First-principles data

Crystal; Symmetry; System; experiment; Theory; Remark; Result
SbBr3 (antimony tribromide); #12; nanosheet, 4L; -; r²SCAN; -; electron affinity χ 4.21 eV
Th4As3PTe4; #121; -; -; SevenNet-l3i5 (machine-learned potential); -; Debye temperature Θ_D from the average sound velocity 182.0 K
ordered ZnTe0.5Se0.5; #26; -; -; GGA-PBEsol; doubtful; total (electronic + ionic) dielectric constant 10.8
ε-GaTe; P-6m2; sheet, 2 layers; GaTe (C2/m): ionisation energy 4.95 eV; HSE06@PBE; -; ionisation energy 5.19 eV